First-principles data

crystal; space group; case; method; remark; result
Pt2Te3; R-3m; r2SCAN-optimized geometry; DFT (r2SCAN); without dispersion, so weakly bound layers or chains may lie too far apart; "product ρλ of resistivity and mean free path (constant mean free path, along a) 23.3 ×10⁻¹⁶ Ω m²; product ρλ of resistivity and mean free path (constant mean free path, along c) 78.7 ×10⁻¹⁶ Ω m²; product ρλ of resistivity and mean free path (constant mean free path, from the conductivity's mean over directions) 30.5 ×10⁻¹⁶ Ω m²"
Zr6PtSb2; P-62m; r2SCAN-optimized geometry; LAK; -; "product ρλ of resistivity and mean free path (constant mean free path, along a) 61.9 ×10⁻¹⁶ Ω m²; product ρλ of resistivity and mean free path (constant mean free path, along c) 7.53 ×10⁻¹⁶ Ω m²; product ρλ of resistivity and mean free path (constant mean free path, from the conductivity's mean over directions) 18.2 ×10⁻¹⁶ Ω m²"
Lu4NiGa12; Im-3m; r2SCAN-optimized geometry; hybrid DFT (HSE06); -; product ρλ of resistivity and mean free path (constant mean free path) 32.8 ×10⁻¹⁶ Ω m²
YRh4B4; P42/nmc; r2SCAN structure; r2SCAN + spin-orbit coupling; -; "product ρλ of resistivity and mean free path (constant mean free path, along a) 13.1 ×10⁻¹⁶ Ω m²; product ρλ of resistivity and mean free path (constant mean free path, along c) 17.6 ×10⁻¹⁶ Ω m²; product ρλ of resistivity and mean free path (constant mean free path, from the conductivity's mean over directions) 14.3 ×10⁻¹⁶ Ω m²"
YCo2Si2; I4/mmm; -; RPBE; not checked against measurements; "product ρλ of resistivity and mean free path (constant mean free path, along a) 16.6 ×10⁻¹⁶ Ω m²; product ρλ of resistivity and mean free path (constant mean free path, along c) 11.2 ×10⁻¹⁶ Ω m²; product ρλ of resistivity and mean free path (constant mean free path, averaged over directions) 14.3 ×10⁻¹⁶ Ω m²"
BaAu2In2; Pnma; r2SCAN cell and atomic positions, with c > a > b; DFT (r2SCAN); -; "product ρλ of resistivity and mean free path (constant mean free path, along a) 24.0 ×10⁻¹⁶ Ω m²; product ρλ of resistivity and mean free path (constant mean free path, along b) 13.6 ×10⁻¹⁶ Ω m²; product ρλ of resistivity and mean free path (constant mean free path, along c) 28.9 ×10⁻¹⁶ Ω m²; product ρλ of resistivity and mean free path (constant mean free path, from the conductivity's mean over directions) 20.0 ×10⁻¹⁶ Ω m²"
Ti2Ag; I4/mmm; r2SCAN-optimized geometry; LAK; -; "product ρλ of resistivity and mean free path (constant mean free path, along a) 18.2 ×10⁻¹⁶ Ω m²; product ρλ of resistivity and mean free path (constant mean free path, along c) 11.1 ×10⁻¹⁶ Ω m²; product ρλ of resistivity and mean free path (constant mean free path, from the conductivity's mean over directions) 15.0 ×10⁻¹⁶ Ω m²"
B2 ScAg; Pm-3m; -; r2SCAN + spin-orbit coupling; not checked against measurements; product ρλ of resistivity and mean free path (constant mean free path) 9.95 ×10⁻¹⁶ Ω m²
B1 lanthanum monoselenide; -; r2SCAN-optimized geometry; DFT (PBEsol); without dispersion, so weakly bound layers or chains may lie too far apart; product ρλ of resistivity and mean free path (constant mean free path) 12.3 ×10⁻¹⁶ Ω m²
Ti3B4; Immm; -; TASK; not checked against measurements; "product ρλ of resistivity and mean free path (constant mean free path, along a) 8.59 ×10⁻¹⁶ Ω m²; product ρλ of resistivity and mean free path (constant mean free path, along b) 19.9 ×10⁻¹⁶ Ω m²; product ρλ of resistivity and mean free path (constant mean free path, along c) 21.1 ×10⁻¹⁶ Ω m²; product ρλ of resistivity and mean free path (constant mean free path, averaged over directions) 14.0 ×10⁻¹⁶ Ω m²"
Rh2Ga9; P21/c; r2SCAN structure, axes b < a < c; DFT (PBEsol); -; product ρλ of resistivity and mean free path (constant mean free path, from the conductivity's mean over directions) 25.1 ×10⁻¹⁶ Ω m²
α-ditantalum carbide; P-3m1; r2SCAN-optimized geometry; hybrid DFT (HSE06); -; "product ρλ of resistivity and mean free path (constant mean free path, along a) 23.0 ×10⁻¹⁶ Ω m²; product ρλ of resistivity and mean free path (constant mean free path, along c) 19.0 ×10⁻¹⁶ Ω m²; product ρλ of resistivity and mean free path (constant mean free path, from the conductivity's mean over directions) 21.5 ×10⁻¹⁶ Ω m²"
Lu2Pt; Pnma; r2SCAN cell and atomic positions, with c > a > b; hybrid DFT (HSE06); -; "product ρλ of resistivity and mean free path (constant mean free path, along a) 40.9 ×10⁻¹⁶ Ω m²; product ρλ of resistivity and mean free path (constant mean free path, along b) 15.4 ×10⁻¹⁶ Ω m²; product ρλ of resistivity and mean free path (constant mean free path, along c) 23.6 ×10⁻¹⁶ Ω m²; product ρλ of resistivity and mean free path (constant mean free path, from the conductivity's mean over directions) 22.8 ×10⁻¹⁶ Ω m²"
KHg; P-1; r2SCAN structure, axes a < b < c; DFT (PBEsol); -; product ρλ of resistivity and mean free path (constant mean free path, from the conductivity's mean over directions) 40.0 ×10⁻¹⁶ Ω m²
LaIrAs; I41md; r2SCAN-optimized geometry; DFT (r2SCAN); -; "product ρλ of resistivity and mean free path (constant mean free path, along a) 19.5 ×10⁻¹⁶ Ω m²; product ρλ of resistivity and mean free path (constant mean free path, along c) 28.3 ×10⁻¹⁶ Ω m²; product ρλ of resistivity and mean free path (constant mean free path, from the conductivity's mean over directions) 21.7 ×10⁻¹⁶ Ω m²"
CsCl-type LiAg; -; -; DFT (r2SCAN); not checked against measurements; product ρλ of resistivity and mean free path (constant mean free path) 9.72 ×10⁻¹⁶ Ω m²